Compound & Symmetry & System & Theory & Remark & Result \\
\hline
GaP & F-43m & Cd on Ga's site at the antiphase boundary on (110), after sliding sideways from the ideal structure, charge -1 & r2SCAN (VASP) & - & Bader charge on Cd at the site closest to the fault plane 0.4 e; minimum Cd–Ga separation for the site nearest the fault plane 2.473 angstrom; Cd off-site displacement (site nearest the fault plane) 0.03 angstrom; cadmium Bader net charge away from the fault (bulk-like site) 0.6 e; smallest cadmium–phosphorus separation well away from the fault 2.493 angstrom; distance of the Cd atom from its ideal site in the bulk-like region far from the fault 0.00 angstrom \\
MgO & Fm-3m & vacancy of Mg, in its lowest form at each charge & HSE & not checked against measurements & relaxation volume of the defect with charge -1, electron chemical potential at the VBM 2.9 Å3; relaxation volume (charge state -1, electron reservoir at the CBM) -7.4 Å3 \\